r2SCAN on r2SCAN+rVV10 geometries predicts that 2H-stacked WSe2 (P63/mmc) in which niobium substitutes for 4.17% of the tungsten atoms (impurity density 6.7×10²⁰ cm⁻³) (non-SOC calculation, bulk layered phase, ordered array of charge-neutral dopants, undoped lattice constants from r2SCAN+rVV10) (remark: the same calculation in HSE06 missed its lab check) has an optical effective mass m*_opt (undoped host, rigid bands, same hole concentration) of 0.858 mₑ and an unscreened plasmon energy of the undoped host at matched hole density in the rigid-band approximation (RBA) of 1.04 eV.
TASK on r2SCAN geometries gives Si3Ge (P-4m2) with a substitutional Al concentration of 3.8×10²⁰/cm³ (1.04% of Si lattice sites) (ordered alloy, periodic array of neutral dopants, site beside 2 Si and 2 Ge, at the undoped r2SCAN lattice, site symmetry mm2, no spin-orbit coupling) (remark: the same calculation in HSE06 missed its lab check; another form is close in energy, and other methods may prefer it) an optical effective mass m*_opt (undoped host, rigid bands, same hole concentration) of 0.295 mₑ and an unscreened plasmon energy of the undoped host at matched hole density in the rigid-band approximation (RBA) of 1.33 eV.
HSE06 on r2SCAN geometries gives c-Si (Fd-3m) at a substitutional Ga doping level of 7.7×10²⁰ cm⁻³ (atomic fraction 1.56%) (periodic dopants in charge state q = 0, undoped lattice parameters from r2SCAN, w/o SOC) (remark: this method missed its lab check) an optical effective mass m*_opt (undoped host, rigid bands, same hole concentration) of 0.370 mₑ and an unscreened plasmon energy of the undoped host at matched hole density in the rigid-band approximation (RBA) of 1.70 eV.
HSE06 on r2SCAN geometries predicts that 4H-SiC (space group P6₃mc) in which B replaces 2.78% of the Si atoms (1.3×10²¹ cm⁻³) (neutral dopant in a periodic supercell, hexagonal site with 4 C neighbors, undoped r2SCAN lattice parameters, 3m site symmetry, without SOC) (remark: this method missed its lab check; another form is close in energy, and other methods may prefer it) has an optical effective mass m*_opt (undoped host, rigid bands, same hole concentration) of 1.03 mₑ and an unscreened plasmon energy of the undoped host at matched hole density in the rigid-band approximation (RBA) of 1.34 eV.
TASK on r2SCAN geometries gives SiGe (F-43m) with P on 0.926% of the Ge sites (2.2×10²⁰ cm⁻³) (ordered alloy, periodic array of neutral dopants, at the undoped r2SCAN lattice, no spin-orbit coupling) (remark: the same calculation in HSE06 missed its lab check) an optical mass m_opt of the unperturbed host bands filled to the same electron concentration of 0.306 mₑ and an unscreened plasma energy of the undoped host in the rigid-band approximation at the same electron concentration of 0.988 eV.
HSE06 on r2SCAN+rVV10 geometries gives 2H-MoSe2 (space group P63/mmc) doped with 2.0×10²¹ cm⁻³ arsenic occupying 6.25% of the selenium sites (non-SOC calculation, bulk layered phase, ordered array of charge-neutral dopants, undoped lattice constants from r2SCAN+rVV10) (remark: this method missed its lab check) an optical effective mass m*_opt (undoped host, rigid bands, same hole concentration) of 0.971 mₑ and an unscreened plasmon energy of the undoped host at matched hole density in the rigid-band approximation (RBA) of 1.69 eV.
LAK on r2SCAN geometries predicts that c-Si (Fd-3m) at a substitutional Sb doping level of 9.2×10²⁰ cm⁻³ (atomic fraction 1.85%) (periodic dopants in charge state q = 0, undoped lattice parameters from r2SCAN, w/o SOC) (remark: the same calculation in HSE06 missed its lab check) has an optical mass m_opt of the unperturbed host bands filled to the same electron concentration of 0.380 mₑ and an unscreened plasma energy of the undoped host in the rigid-band approximation at the same electron concentration of 1.83 eV.
LAK on r2SCAN geometries gives F-43m 3C-SiC with Te impurities filling 3.7% of the Si sites (N_Te = 1.8×10²¹ cm⁻³) (without spin-orbit coupling, r2SCAN cell size and shape kept as before doping, periodically spaced neutral dopants, local point group -43m) (remark: the same calculation in HSE06 missed its lab check; another form is close in energy, and other methods may prefer it) an optical mass m_opt of the unperturbed host bands filled to the same electron concentration of 0.430 mₑ and an unscreened plasma energy of the undoped host in the rigid-band approximation at the same electron concentration of 3.39 eV.
TASK on r2SCAN geometries predicts that 4.5×10²⁰ cm⁻³ Te-doped SiC (polytype 3C, F-43m, Si-site dopant fraction 0.926%) (periodic dopants in charge state q = 0, undoped lattice parameters from r2SCAN, w/o SOC) (remark: the same calculation in HSE06 missed its lab check) has an optical mass m_opt of the unperturbed host bands filled to the same electron concentration of 0.327 mₑ and an unscreened plasma energy of the undoped host in the rigid-band approximation at the same electron concentration of 1.94 eV.
HSE06 on r2SCAN geometries predicts that 3C-SiC (F-43m) with As on 3.7% of the Si sites (1.8×10²¹ cm⁻³) (periodic array of neutral dopants, at the undoped r2SCAN lattice, no spin-orbit coupling) (remark: this method missed its lab check) has an optical mass m_opt of the unperturbed host bands filled to the same electron concentration of 0.371 mₑ and an unscreened plasma energy of the undoped host in the rigid-band approximation at the same electron concentration of 2.58 eV.
TASK on r2SCAN+rVV10 geometries gives 2H-stacked MoS2 (P63/mmc) in which vanadium substitutes for 4.17% of the molybdenum atoms (impurity density 7.7×10²⁰ cm⁻³) (non-SOC calculation, bulk layered phase, ordered array of charge-neutral dopants, undoped lattice constants from r2SCAN+rVV10) (remark: the same calculation in HSE06 missed its lab check) an optical effective mass m*_opt of the dopant-free host with as many holes and a uniform neutralizing background of 0.824 mₑ and an unscreened plasma energy of the undoped host at the same hole concentration with a jellium background of 1.13 eV.
r2SCAN on r2SCAN+rVV10 geometries predicts that 2H-stacked MoSe2 (P63/mmc) in which niobium substitutes for 3.12% of the molybdenum atoms (impurity density 5.0×10²⁰ cm⁻³) (non-SOC calculation, bulk layered phase, ordered array of charge-neutral dopants, undoped lattice constants from r2SCAN+rVV10) (remark: the same calculation in HSE06 missed its lab check; the sampled k-points may miss some valleys) has an optical effective mass m*_opt of the dopant-free host with as many holes and a uniform neutralizing background of 1.00 mₑ and an unscreened plasma energy of the undoped host at the same hole concentration with a jellium background of 0.834 eV.
LAK on r2SCAN+rVV10 geometries gives 2H-stacked WS2 (P63/mmc) in which arsenic substitutes for 1.56% of the sulfur atoms (impurity density 5.7×10²⁰ cm⁻³) (non-SOC calculation, bulk layered phase, ordered array of charge-neutral dopants, undoped lattice constants from r2SCAN+rVV10) (remark: the same calculation in HSE06 missed its lab check) an optical effective mass m*_opt (undoped host, rigid bands, same hole concentration) of 0.744 mₑ and an unscreened plasmon energy of the undoped host at matched hole density in the rigid-band approximation (RBA) of 1.03 eV.
TASK on r2SCAN+rVV10 geometries gives 2H-MoS2 (space group P63/mmc) doped with 2.3×10²¹ cm⁻³ vanadium occupying 12.5% of the molybdenum sites (non-SOC calculation, bulk layered phase, ordered array of charge-neutral dopants, undoped lattice constants from r2SCAN+rVV10) (remark: the same calculation in HSE06 missed its lab check) an optical effective mass m*_opt of the dopant-free host with as many holes and a uniform neutralizing background of 0.946 mₑ and an unscreened plasma energy of the undoped host at the same hole concentration with a jellium background of 1.83 eV.
LAK on r2SCAN geometries predicts that 4H-SiC (space group P6₃mc) in which As replaces 2.78% of the C atoms (1.3×10²¹ cm⁻³) (neutral dopant in a periodic supercell, hexagonal site with 4 Si neighbors, undoped r2SCAN lattice parameters, 3m site symmetry, without SOC) (remark: the same calculation in HSE06 missed its lab check; another form is close in energy, and other methods may prefer it) has an optical mass m_opt of the unperturbed host bands filled to the same electron concentration of 0.456 mₑ and an unscreened plasma energy of the undoped host in the rigid-band approximation at the same electron concentration of 2.02 eV.
HSE06 on r2SCAN geometries predicts that 4H-SiC (space group P6₃mc) in which N replaces 2.08% of the C atoms (1.0×10²¹ cm⁻³) (periodic neutral impurity centers of 3m symmetry, pseudo-cubic site with a first shell of 4 Si, pristine r2SCAN lattice vectors, non-SOC calculation) (remark: this method missed its lab check; another form is close in energy, and other methods may prefer it) has an optical mass m_opt of the unperturbed host bands filled to the same electron concentration of 0.421 mₑ and an unscreened plasma energy of the undoped host in the rigid-band approximation at the same electron concentration of 1.82 eV.
r2SCAN meta-GGA predicts that F-43m 3C-SiC with Te impurities filling 6.25% of the C sites (N_Te = 3.0×10²¹ cm⁻³) (periodic dopants in charge state q = 0, undoped lattice parameters from r2SCAN, w/o SOC) (remark: the same calculation in HSE06 missed its lab check) has an optical mass m_opt of the unperturbed host bands filled to the same electron concentration of 0.464 mₑ and an unscreened plasma energy of the undoped host in the rigid-band approximation at the same electron concentration of 4.24 eV.
r2SCAN on r2SCAN+rVV10 geometries gives 2H-stacked MoSe2 (P63/mmc) in which chlorine substitutes for 2.08% of the selenium atoms (impurity density 6.7×10²⁰ cm⁻³) (non-SOC calculation, bulk layered phase, ordered array of charge-neutral dopants, undoped lattice constants from r2SCAN+rVV10) (remark: the same calculation in HSE06 missed its lab check; the sampled k-points may miss some valleys) a conductivity effective mass of the undoped host with an equal electron concentration in jellium of 0.673 mₑ and a Drude plasma frequency of the pristine host with the same electron concentration and a uniform compensating background of 1.17 eV.
r2SCAN on r2SCAN+rVV10 geometries predicts that 2H-WS2 (P63/mmc) with Nb on 4.17% of the W sites (7.7×10²⁰ cm⁻³) (bulk layered crystal, periodic array of neutral dopants, at the undoped r2SCAN+rVV10 lattice, no spin-orbit coupling) (remark: the same calculation in HSE06 missed its lab check) has an optical effective mass m*_opt (undoped host, rigid bands, same hole concentration) of 0.791 mₑ and an unscreened plasmon energy of the undoped host at matched hole density in the rigid-band approximation (RBA) of 1.16 eV.
LAK on r2SCAN+rVV10 geometries predicts that 2H-stacked WSe2 (P63/mmc) in which arsenic substitutes for 2.08% of the selenium atoms (impurity density 6.7×10²⁰ cm⁻³) (non-SOC calculation, bulk layered phase, ordered array of charge-neutral dopants, undoped lattice constants from r2SCAN+rVV10) (remark: the same calculation in HSE06 missed its lab check) has an optical effective mass m*_opt (undoped host, rigid bands, same hole concentration) of 0.829 mₑ and an unscreened plasmon energy of the undoped host at matched hole density in the rigid-band approximation (RBA) of 1.06 eV.
r2SCAN meta-GGA predicts that SiGe (F-43m) with Al on 1.56% of the Si sites (3.7×10²⁰ cm⁻³) (ordered alloy, periodic array of neutral dopants, at the undoped r2SCAN lattice, no spin-orbit coupling) (remark: the same calculation in HSE06 missed its lab check) has an optical effective mass m*_opt (undoped host, rigid bands, same hole concentration) of 0.298 mₑ and an unscreened plasmon energy of the undoped host at matched hole density in the rigid-band approximation (RBA) of 1.30 eV.
LAK on r2SCAN geometries predicts that Bi-doped Si3Ge (P-4m2, 1.5×10²¹ cm⁻³, 4.17% of Si sites substituted) (ordered alloy, periodic array of neutral dopants, site beside 2 Si and 2 Ge, at the undoped r2SCAN lattice, site symmetry mm2, no spin-orbit coupling) (remark: the same calculation in HSE06 missed its lab check; another form is close in energy, and other methods may prefer it; the sampled k-points may miss some valleys) has a conductivity effective mass of the undoped host with an equal electron concentration in jellium of 0.473 mₑ and a Drude plasma frequency of the pristine host with the same electron concentration and a uniform compensating background of 2.10 eV.
HSE06 on r2SCAN geometries predicts that the F-43m SiGe host with phosphorus incorporated at 3.7% of the germanium lattice positions (8.7×10²⁰ cm⁻³) (chemically ordered alloy, periodic neutral impurities, r2SCAN lattice of the undoped host, spin-orbit coupling neglected) (remark: this method missed its lab check) has an optical mass m_opt of the unperturbed host bands filled to the same electron concentration of 0.368 mₑ and an unscreened plasma energy of the undoped host in the rigid-band approximation at the same electron concentration of 1.80 eV.
HSE06 on r2SCAN geometries gives F-43m 3C-SiC with B impurities filling 3.7% of the Si sites (N_B = 1.8×10²¹ cm⁻³) (periodic dopants in charge state q = 0, undoped lattice parameters from r2SCAN, w/o SOC) (remark: this method missed its lab check) an optical effective mass m*_opt (undoped host, rigid bands, same hole concentration) of 0.690 mₑ and an unscreened plasmon energy of the undoped host at matched hole density in the rigid-band approximation (RBA) of 1.89 eV.
r2SCAN meta-GGA predicts that the F-43m SiGe host with antimony incorporated at 0.926% of the silicon lattice positions (2.2×10²⁰ cm⁻³) (chemically ordered alloy, periodic neutral impurities, r2SCAN lattice of the undoped host, spin-orbit coupling neglected) (remark: the same calculation in HSE06 missed its lab check) has an optical mass m_opt of the unperturbed host bands filled to the same electron concentration of 0.315 mₑ and an unscreened plasma energy of the undoped host in the rigid-band approximation at the same electron concentration of 0.974 eV.
r2SCAN meta-GGA gives Bi-doped SiGe (F-43m, 6.25% of Ge sites substituted, 1.5×10²¹ cm⁻³) (chemically ordered alloy, periodic neutral impurities, r2SCAN lattice of the undoped host, spin-orbit coupling neglected) (remark: the same calculation in HSE06 missed its lab check) an optical mass m_opt of the unperturbed host bands filled to the same electron concentration of 0.393 mₑ and an unscreened plasma energy of the undoped host in the rigid-band approximation at the same electron concentration of 2.27 eV.
r2SCAN meta-GGA predicts that SiGe (F-43m) with B on 1.56% of the Si sites (3.7×10²⁰ cm⁻³) (ordered alloy, periodic array of neutral dopants, at the undoped r2SCAN lattice, no spin-orbit coupling) (remark: the same calculation in HSE06 missed its lab check) has an optical effective mass m*_opt (undoped host, rigid bands, same hole concentration) of 0.298 mₑ and an unscreened plasmon energy of the undoped host at matched hole density in the rigid-band approximation (RBA) of 1.30 eV.
r2SCAN on r2SCAN+rVV10 geometries predicts that 2H-stacked MoTe2 (P63/mmc) in which niobium substitutes for 3.12% of the molybdenum atoms (impurity density 4.1×10²⁰ cm⁻³) (non-SOC calculation, bulk layered phase, ordered array of charge-neutral dopants, undoped lattice constants from r2SCAN+rVV10) (remark: the same calculation in HSE06 missed its lab check) has an optical effective mass m*_opt (undoped host, rigid bands, same hole concentration) of 1.33 mₑ and an unscreened plasmon energy of the undoped host at matched hole density in the rigid-band approximation (RBA) of 0.649 eV.
r2SCAN meta-GGA gives the F-43m SiGe host with aluminum incorporated at 0.926% of the silicon lattice positions (2.2×10²⁰ cm⁻³) (chemically ordered alloy, periodic neutral impurities, r2SCAN lattice of the undoped host, spin-orbit coupling neglected) (remark: the same calculation in HSE06 missed its lab check) an optical effective mass m*_opt (undoped host, rigid bands, same hole concentration) of 0.288 mₑ and an unscreened plasmon energy of the undoped host at matched hole density in the rigid-band approximation (RBA) of 1.02 eV.
HSE06 on r2SCAN+rVV10 geometries gives 2H-WS2 (space group P63/mmc) doped with 2.3×10²¹ cm⁻³ bromine occupying 6.25% of the sulfur sites (non-SOC calculation, bulk layered phase, ordered array of charge-neutral dopants, undoped lattice constants from r2SCAN+rVV10) (remark: this method missed its lab check) an optical mass m_opt of the unperturbed host bands filled to the same electron concentration of 0.595 mₑ and an unscreened plasma energy of the undoped host in the rigid-band approximation at the same electron concentration of 2.31 eV.
TASK on r2SCAN+rVV10 geometries predicts that 2H-WSe2 (P63/mmc) with As on 1% of the Se sites (3.2×10²⁰ cm⁻³) (bulk layered crystal, periodic array of neutral dopants, at the undoped r2SCAN+rVV10 lattice, no spin-orbit coupling) (remark: the same calculation in HSE06 missed its lab check; the sampled k-points may miss some valleys) has an optical effective mass m*_opt of the dopant-free host with as many holes and a uniform neutralizing background of 0.820 mₑ and an unscreened plasma energy of the undoped host at the same hole concentration with a jellium background of 0.736 eV.
r2SCAN meta-GGA predicts that Si3Ge (P-4m2) with a substitutional Sb concentration of 7.5×10²⁰/cm³ (2.08% of Si lattice sites) (ordered alloy, periodic array of neutral dopants, site beside 2 Si and 2 Ge, at the undoped r2SCAN lattice, site symmetry mm2, no spin-orbit coupling) (remark: the same calculation in HSE06 missed its lab check; another form is close in energy, and other methods may prefer it) has an optical mass m_opt of the unperturbed host bands filled to the same electron concentration of 0.444 mₑ and an unscreened plasma energy of the undoped host in the rigid-band approximation at the same electron concentration of 1.53 eV.